DFT results

1. thenardite (Na2SO4) [Fddd], (010) surface, 4.8 Å film: WC (remark: doubtful: it includes the strain energy of another functional's geometry) E_surf 0.34 J m⁻²